First-principles data

cubic boron nitride, C_N–C_B complex, charge +1, spin 1/2, about Cs symmetry by PBEsol on HSE06 geometries => total boron spin population 0.14 electrons, total carbon spin population 0.19 electrons, total nitrogen spin population 0.66 electrons